First-principles data

Calculations on SrMg2As2 in P-3m1 with PET-OMAD-S (machine-learned potential) yield an E_f of -0.96 eV/atom.
With DFT (PBE), we obtain for NdNi2Si in P6_3/mmc an E_f of -0.57 eV/atom.